Simulation summary

cubic NpOs$_{2}$ (111) (Fd$\bar{3}$m), half a layer of Os termination above Np | r²SCAN | surface energy: 2.1 J/m2